Q: What does HSE give for GaAl7O12 in R-3?
A: The computed band gap with SOC is 7.41 eV.

Task: estimate the HSEsol result for triclinic Ag₁₆Be₈Si₈Te₃₁S in P1.
Answer: computed band gap with SOC 1.53 eV, theoretical density 5.82 g/cm³ and energy above the convex hull of competing phases 12 meV per atom

Task: estimate the r²SCANh result for orthorhombic Sr₂₄Sb₈(BSeO₂)(BO₃)₇ in Amm2.
Answer: computed band gap with SOC 2.84 eV, theoretical density 4.33 g/cm³ and energy above the convex hull of competing phases 46 meV per atom

Q: What does r²SCANh give for tetragonal Zn₈Ga₁₅Ge₈SbN₃₂ in I-4?
A: The computed band gap with SOC is 1.06 eV, the theoretical density is 6.15 g/cm³ and the energy above the convex hull of competing phases is 69 meV per atom.

Q: What does r²SCANh give for triclinic Ca₁₆Ge₁₅O₄₆(CO₂) in P-1?
A: The computed band gap with SOC is 3.59 eV, the theoretical density is 4.99 g/cm³ and the energy above the convex hull of competing phases is 137 meV per atom.

Q: What does HSEsol give for cubic Mg₂₄Zn₇BeTe₃₂ in P-43m?
A: The computed band gap with SOC is 2.48 eV, the theoretical density is 4.21 g/cm³ and the energy above the convex hull of competing phases is 18 meV per atom.

Q: What does HSE give for monoclinic LaPr₁₅I₁₆O₈₀ in C2 (remark: 4f levels left out)?
A: The computed band gap with SOC is 3.13 eV.

Task: estimate the B3LYP result for tetragonal Ag₁₆InAl₈B₇S₃₂ in I-4.
Answer: computed band gap with SOC 3.16 eV, theoretical density 4.08 g/cm³ and energy above the convex hull of competing phases 85 meV per atom

Task: estimate the r²SCANh result for In8TiSi7O28 in Cm.
Answer: computed band gap with SOC 4.54 eV, theoretical density 5.03 g/cm³ and energy above the convex hull of competing phases 11 meV per atom

Q: What does HSE give for Ba8Sr8Ca8Mo7TeO48 in F-43m?
A: The computed band gap with SOC is 3.52 eV.

Q: What does r²SCANh give for triclinic Mg₁₅Zn₈GeSe₁₆S₈ in P1?
A: The computed band gap with SOC is 2.45 eV, the theoretical density is 3.58 g/cm³ and the energy above the convex hull of competing phases is 54 meV per atom.

Task: estimate the HSEsol result for tetragonal Ag₇CuMg₁₆Al₈Te₃₂ in I-42m.
Answer: computed band gap with SOC 2.37 eV, theoretical density 4.57 g/cm³ and energy above the convex hull of competing phases 8 meV per atom